compound  symmetry  system  method  remark  result
Zn4SeS2Te  I-4  (100) biaxial strain, ε = +1%  HSE06  -  calculated band-gap energy 2.54 eV
CaCd2ZnSe4  R3m  -  r²SCAN  without LO-TO splitting  maximum zone-center phonon frequency (no LO-TO splitting) 257 cm^-1